B20 AlPt by PET-OMAD-S (machine-learned potential) -> ΔH$_f$ -1.04 eV/atom [measured: formation enthalpy = -47.95 kcal/mol (298 K)]
Al$_2$In$_2$BP$_5$ [Cm, #8], (010) surface plane, 5.8 Å thick film by r2SCAN -> γ$_{surf}$ 0.84 J m-2
LaLuAl$_2$O$_6$ [R3, #146] by rSCAN (remark: doubtful: it includes the strain energy of another functional's geometry) -> ΔH$_f$ -3.55 eV/atom
InGa3N4 [P3m1], Cd substituting for Ga (site 1 of 3), 1 in 12 by PET-OMat-S (machine-learned potential) -> substitutional energy 3.06 eV
lithium nitride hydride (Li$_4$NH) [I4$_1$/a, #88], (001) surface plane, 7.4 Å thick film by WC -> CBM depth below vacuum 1.38 eV
Pb$_2$SeTe [R-3m, #166], (11-20) surface plane, 4.4 Å thick film by LAK -> CBM depth below vacuum 3.29 eV
TiMoN2 [P-3m1], (10-10) surface, 9.7 Å film by LDA -> density of states within about 0.2 eV of the Fermi energy 0.444 states/eV per atom
bcc iron, (111) surface plane, 4.0 Å thick film by PBEsol -> vacuum work function 4.03 eV [measured: work function = 4.81 eV (bcc, single crystal, (111) face, photoemission)]
chalcopyrite magnesium silicon nitride, (110) surface plane, 9.8 Å thick film by PBE+D3(BJ) -> VBM depth below vacuum 5.31 eV
K$_2$Na$_3$Cl$_5$ [I4/mmm, #139] by PBEsol -> unit-cell parameter a 4.204 Å, cell length c 29.11 Å, theoretical density 2.094 g/cm3, average nearest-neighbor distance 2.812 Å, shortest interatomic distance 2.722 Å
BaSnS$_2$ [P2$_1$/c, #14], (010) surface plane, 18.0 Å thick film by HSE06@PBE -> CBM depth below vacuum 1.73 eV
β-germanium nitride, point defect V$_{Ge}^{0}$, supercell of 28 atoms by PBE -> average outward relaxation of the first-neighbor shell around the defect 0.024 Å, largest host-atom relaxation distance 0.359 Å
Cd5STe4 [Cm], Bi substituting for Te (site 1 of 4), 1 in 12 by LDA (remark: doubtful: the moment doesn't fit the electron count, so bands are partly filled on this k-mesh) -> computed E$_{gap}$ (HOMO-LUMO) 0.000 eV
hexagonal cadmium selenide, (10-10) surface plane, 11.2 Å thick film by PBEsol+D3(BJ) -> VBM depth below vacuum 5.68 eV [measured: CdSe (wurtzite, P63mc): ionisation energy = 6.62 eV (photothreshold)]
SnGe [P3m1, #156], point defect V$_{Sn}^{0}$ (next to 4 Sn), supercell of 32 atoms, under tin-rich conditions by SevenNet-0 (machine-learned potential) -> defect formation enthalpy ΔH$_f$ 0.45 eV
FeCoB [Ima2] by PBEsol -> net magnetization 0.98 Bohr magnetons per atom